Simulation summary

[r2SCAN+rVV10] Al2MgSe2S2 (R-3m, #166): energy above hull = 2 meV/atom, cohesive energy = 4.26 eV/atom, density = 3.18 g/cm³